Crystal  Space group  System  Method  Remark  Surface energy [J/m2]
orthorhombic Sc$_{3}$As$_{2}$S (010) surface  Immm  10.7 Å film  DFT-HSE06  doubtful: it includes the strain energy of another functional's geometry  0.65